compound & symmetry & system & method & remark & result \\
\hline
ZrN & Fm-3m & in compression along [111], other stresses relaxed & RPBE & - & true compressive stress at 0.8% compression 2.38 GPa; true compressive stress at 2% compression 6.02 GPa; true compressive stress at 4% compression 12.3 GPa; true compressive stress at 6% compression 19.1 GPa; true compressive stress at 8% compression 26.1 GPa; true compressive stress at 10% compression 32.5 GPa \\
titanium disilicide (TiSi2) & #70 & C54 (b < a < c), compression along [100] with the remaining stresses relaxed & r2SCAN & past the first instability in r2SCAN & true compressive stress at 12% compression 63.1 GPa; true compressive stress at 14% compression 77.8 GPa; true compressive stress at 14.8% compression 81.5 GPa; true compressive stress at 15% compression 81.3 GPa \\